Calculated properties

Crystal  Symmetry  System  Functional  Remark  Result
bare (10-10) surface of GaN  -  band of the Ga-Cl stretch of Cl bonded to Ga (one mode per cell) at the reacting site after the step MoO2Cl2 → MoO2Cl* + Cl*, 1.0 nm² cell  rev-vdW-DF2  the product may have lower forms  harmonic frequency 386 cm-1
β-Si3N4(10-10) (NH2: 4.5 nm⁻², NH: 4.5 nm⁻²)  -  band of the scissor of NH2 bonded to Si (6 modes per cell) at the reacting site before the step N-H* + HfCl4 → N-HfCl3* + HCl, 1.3 nm² cell  rev-vdW-DF2  such values missed their lab check in r2SCAN+rVV10  intensity-weighted mean harmonic frequency 1538 cm-1
α-aluminum(III) oxide  R-3c, rhombohedral  yttrium substituting for aluminum paired with interstitial oxygen, charge +1, C1 symmetry, local vibrational mode: the only one, mainly a stretch of O-O  PBEsol at r²SCAN's lattice  its lab check passed, but had no case like this  harmonic vibrational frequency 1096 cm-1
OH-terminated α-cristobalite SiO2(101) with 4.9 single Si-OH groups per nm²  -  loss peak (mostly the O-H stretch of OH bonded to Hf; the lower in wavenumber of 2 such) in the infrared difference spectrum (after less before, reacting groups only, field normal to the surface, 20 cm-1 line width) of the step Hf-O-H* + TiCl4 → Hf-O-TiCl3* + HCl (earlier: HfCl4 binds at O-H and loses Cl as HCl, then H2O replaces the grafted group's Cl with OH, releasing HCl (three times)), 1.6 nm² cell  r²SCAN+rVV10  such values missed their lab check in r2SCAN+rVV10; the product may have lower forms  harmonic frequency 3806 cm-1
Ru(0001), with a quarter layer of O in hcp hollows (2×2)  -  band of the umbrella of CH3 bonded to C (one mode per cell) at the reacting site after the step Pt(MeCp)Me3 → Pt(MeCp)Me2* + Me*, 1.0 nm² cell  DFT (PBEsol)  such values missed their lab check in r2SCAN+rVV10; the product may have lower forms  harmonic frequency 1334 cm-1
bare Ge(100), with buckled dimers (p(2×2))  -  gain peak (mostly the antisymmetric deformation of CH3 bonded to N) in the infrared difference spectrum (after less before, reacting groups only, field normal to the surface, 20 cm-1 line width) of the step Hf(NEtMe)4 → Hf(NEtMe)3* + NEtMe*, 1.3 nm² cell  r²SCAN+rVV10  the product may have lower forms  harmonic frequency 1464 cm-1
Si(100)-(2×1), with one H on each dimer atom  -  band of the Si-H stretch of SiH bonded to three Si (5 modes per cell) at the reacting site before the step Si-H* + Hf(MeCp)2Me(OMe) → Si-Hf(MeCp)2(OMe)* + CH4, 1.2 nm² cell  r²SCAN+rVV10  -  intensity-weighted mean harmonic frequency 2158 cm-1; Morse estimate of the anharmonic vibrational wave number 2077 cm-1; harmonic frequency with H replaced by D 1552 cm-1
zinc-blende GaAs  F-43m  Ga on As's site next to O on As's site, charge -1, Cs symmetry, further mode above the host's phonon bands: the only one, largest on a Ga with 4 Ga as neighbours  DFT (r2SCAN)  -  harmonic vibrational frequency 305 cm-1